DFT results

the reaction MoNI* → MoI* + N* on Mo/N-terminated β-Mo2N(001) by r2SCAN+rVV10//rev-vdW-DF2 (remark: this method puts whole depositions too far uphill) -> reaction energy with each species adsorbed separately 0.61 eV
surface reaction Zn(C₂H₅)F_ads → Zn(C₂H₅)_ads + F_ads on single-crystal Ir(111) by r2SCAN+rVV10//rev-vdW-DF2 (remark: this method puts whole depositions too far uphill) -> reaction energy with each species adsorbed separately 0.27 eV
reaction AlH2(Me-amd)* → AlH(Me-amd)* + H* on Al/Sc-terminated Al3Sc(111), Me-amd: N,N'-dimethylacetamidinate by optB88-vdW//rev-vdW-DF2 (remark: this method puts whole depositions too far uphill) -> reaction energy with each species adsorbed separately -0.68 eV
SiF₂CH₃* -> SiFCH₃* + F* on IrSi(011) with Si termination, in the b < a < c setting by rev-vdW-DF2 (remark: not checked against measurements) -> reaction energy with each species adsorbed separately -0.55 eV
CH₃NCH₂_ads → CH₃NCH_ads + H_ads step on the Ru/Si-terminated surface of CsCl-type RuSi(110) by r2SCAN+rVV10//rev-vdW-DF2 (remark: not checked against measurements) -> reaction energy with each species adsorbed separately 0.14 eV
surface reaction HN(CH₃)₂_ads → N(CH₃)₂_ads + H_ads on single-crystal Ru(0001) by RPBE//rev-vdW-DF2 (remark: not checked against measurements) -> reaction energy with each species adsorbed separately 0.05 eV
Mo (110), bare, reaction MoOCl4 → MoOCl3* + Cl* at a full inhibitor layer of butanethiol (bound by BuSH → C4H9S* + ½ H2; 5.9 per nm²), less one molecule per cell,, 1.54 nm² surface unit cell by optB88-vdW//r2SCAN+rVV10 (remark: not checked against measurements; the inhibitors move aside, over an unknown barrier) -> reaction energy to the adsorbed products, relative to the separated reactants -4.48 eV
reaction Pt(cyclo[C(CH2)CHCHCHCH])* → Pt* + cyclo[C(CH2)CHCHCHCH]* on Si-terminated PtSi(011) (axes b < a < c) by RPBE//rev-vdW-DF2 (remark: this method puts whole depositions too far uphill) -> reaction energy with each species adsorbed separately 0.50 eV
methylated a-SiO₂ (SiOCH model) with 2.8 Si-CH₃ and 1.4 OH per nm², reaction OH* + OctSH → C8H17S* + H2O (OctSH = 1-octanethiol), 2.90 nm² surface unit cell by rev-vdW-DF2//r2SCAN+rVV10 (remark: not checked against measurements; one patch of a glass that a learned potential made; the slab may have a lower form) -> reaction energy to the adsorbed products, relative to the separated reactants -0.01 eV, E(separated products) − E(separated reactants) 0.12 eV, desorption energy E_des of the gas-phase product 0.13 eV
carbon-doped oxide (SiCOH) with one CH3 for every three Si (amorphous Si₃₀C₁₀O₅₅H₃₀ model), reaction Si-O + H2O → Si-OH + H-O of one molecule with one Si-O bond, at one 1.63 Å bond selected for a low product energy, attacked Si coordinated by 3 O and 1 C, leaving O by 2 Si, Si–O–Si angle 151° by PBE0-D3(BJ) on r2SCAN+rVV10 geometries (remark: the same calculation in r2SCAN+rVV10 missed its lab check on reaction energies; the glass is a bond-switching model) -> overall reaction energy from the free gas molecule and guest-free glass to the product (negative if downhill) -0.72 eV
surface reaction W(C₂H₅)F_ads → W(C₂H₅)_ads + F_ads on single-crystal W(110) by r2SCAN+rVV10//rev-vdW-DF2 (remark: this method puts whole depositions too far uphill) -> reaction energy with each species adsorbed separately 0.85 eV
borosilicate glass with four B to 15 Si (modelled as Si30B8O72), reaction Si-O + H2O → Si-OH + H-O of one molecule with one Si-O bond, at one 1.63 Å bond picked for a low transition state and for a low product, with the attacked Si bonded to 4 O, and the leaving O to 1 B and 1 Si at an angle of 137° to the bond by r2SCAN on r2SCAN+rVV10 geometries (remark: the same calculation in r2SCAN+rVV10 missed its lab check on reaction energies; the glass is a bond-switching model) -> overall reaction energy from the free gas molecule and guest-free glass to the product (negative if downhill) -0.64 eV
cyclo[CH₂CH₂CHCHCH](ad) → HCp(ad) + H(ad) on CoSi₂(111) (Si-terminated) by r2SCAN+rVV10//rev-vdW-DF2 (remark: not checked against measurements) -> reaction energy with each species adsorbed separately 0.07 eV
H/O/TiN(111) with a full O layer on the next-layer N sites and an H:O ratio of 1:3, H sitting on O, reaction O-H* + Ru(chd)(CO)3 → O-Ru(CO)3(chd·H)* (Ru(chd)(CO)3 = tricarbonyl(1,3-cyclohexadiene)ruthenium), 0.93 nm² surface unit cell by optB88-vdW//r2SCAN+rVV10 (remark: not checked against measurements) -> reaction energy to the adsorbed products, relative to the separated reactants -0.81 eV
reaction Al(Me-amd)I* → Al(Me-amd)* + I* on Al-terminated θ-CuAl2(001), Me-amd: N,N'-dimethylacetamidinate by RPBE//rev-vdW-DF2 (remark: this method puts whole depositions too far uphill) -> reaction energy with each species adsorbed separately 0.49 eV
the reaction Si3H8* + F* → SiH3SiH2SiH2* + HF* on Si-terminated tetragonal WSi2(112) by r2SCAN+rVV10//rev-vdW-DF2 (remark: not checked against measurements) -> reaction energy with each species adsorbed separately 0.86 eV